Simulation summary

We ran MS2 on LiPO2 (No. 11) (remark: doubtful: it includes the strain energy of another functional's geometry) and found that its formation energy is -1.7 eV/atom.

We ran DFT-PBEsol on the vanadium iridium gallium telluride V3IrGaTe8 (No. 160) and found that its formation energy is -0.3 eV/atom.

We ran HSE06+D3(BJ) on Zr2HfS2Se4 (No. 156) (remark: doubtful: it includes the strain energy of another functional's geometry) and found that its formation energy is -1.6 eV/atom.

When InGaAs2 (Cmmm) is calculated with DFT-PBEsol, the formation energy is 0.1 eV/atom.

We ran r2SCAN+SOC on BaIn6Si2 (P4/mmm) and found that its formation energy is -0.1 eV/atom.

We ran MACE-MPA-0 (machine-learned potential) on the barium strontium sulfide BaSr2S3 (No. 15) and found that its formation energy is -2.1 eV/atom.

We ran DFT-PBEsol on Co2AgCu2In (P3m1) and found that its formation energy is 0.3 eV/atom.

When Cd2PtSSe2 (P-3m1) is calculated with PET-OMAD-S (machine-learned potential), the formation energy is -0.3 eV/atom.

We ran MACE-MPA-0 (machine-learned potential) on the scandium gallium oxide Sc3GaO (No. 47) and found that its formation energy is -1.5 eV/atom.

When the Cd-Pd-Zn compound CdPd5Zn2 (No. 131) is calculated with MACE-MPA-0 (machine-learned potential), the formation energy is -0.4 eV/atom.

We ran DFT-PBEsol on SrRuSe3 (Pnma) and found that its formation energy is -0.8 eV/atom.

When the Mg-Cd-Sc-Al compound MgCd2Sc6Al3 (No. 12) is calculated with DFT-r2SCAN, the formation energy is -0.4 eV/atom.

When BaCaCu4O6 (P21/m) is calculated with SevenNet-l3i5 (machine-learned potential), the formation energy is -1.3 eV/atom.

Experimentally, ZnSe (F-43m) has a formation enthalpy of -163 kJ/mol (298 K). When zinc selenide (No. 225) is calculated with DFT-r2SCAN (remark: doubtful: it includes the strain energy of another functional's geometry), the formation energy is -0.5 eV/atom.

When the Sr-Ir-Rh-Zn compound Sr2IrRhZn4 (No. 38) is calculated with r2SCAN+D3(BJ)-ATM+SOC (remark: doubtful: it includes the strain energy of another functional's geometry), the formation energy is -0.4 eV/atom.

We ran DFT-r2SCAN on Zr4As3O (No. 65) and found that its formation energy is -1.4 eV/atom.

We ran DFT-HSE06 on the platinum aluminum silicide PtAl4Si (No. 123) and found that its formation energy is -0.5 eV/atom.

When Hg3AsCl2Br (Pm) is calculated with DFT-r2SCAN (remark: doubtful: it includes the strain energy of another functional's geometry), the formation energy is -0.5 eV/atom.

When the Fe-Co-Pt-Ni compound Fe6CoPt2Ni3 (No. 99) is calculated with PET-OMat-S (machine-learned potential), the formation energy is -0.1 eV/atom.

We ran PET-OMat-S (machine-learned potential) on the La-Ce-Ni-Bi compound LaCeNi2Bi2 (No. 115) and found that its formation energy is -0.6 eV/atom.

We ran PET-MAD-S 1.6 (machine-learned potential) on the Rb-K-Cu-Bi compound RbK4CuBi2 (No. 166) and found that its formation energy is -0.4 eV/atom.

When the Ta-Fe-Co compound Ta2Fe3Co (No. 194) is calculated with MACE-MPA-0 (machine-learned potential), the formation energy is -0.2 eV/atom.

When Fe3Pt4Si (I4/mmm) is calculated with optB86b-vdW (remark: doubtful: it includes the strain energy of another functional's geometry), the formation energy is -0.3 eV/atom.

We ran DFT-PBEsol on Co4InNi (P-6m2) and found that its formation energy is 0.3 eV/atom.